DFT results

HfSn3O8 (Cmmm), at 1.5 GPa; SCAN; calculated band gap 1.49 eV
NbMoNi₆ (P6̄m2, No. 187); DFT (LDA); calculated band gap 0.00 eV